Task: estimate the DFT-PBEsol result for the Au_Pt defect in PtPdSi in I-4m2, #119 (under +3% of biaxial strain in the (001) plane, 1 in 8).
Answer: density of states within about 0.4 eV of the Fermi energy 0.379 states/eV per atom

Task: estimate the DFT-r2SCAN result for Ni substituting for Cu in InCu3O2 in R-3m (1 in 12).
Answer: density of states within about 0.4 eV of the Fermi energy 0.188 states/eV per atom

Task: estimate the AM05 result for beta′-AgZn.
Answer: density of states within about 0.4 eV of the Fermi energy 0.227 states/eV per atom

Q: What does rev-vdW-DF2 give for the Ga_Ge defect (next to 1 Mo, 5 Si and 4 W) in WMoGe2Si2 in P4mm, #99 (12.5% Ga)?
A: The density of states within about 0.4 eV of the Fermi energy is 0.209 states/eV per atom.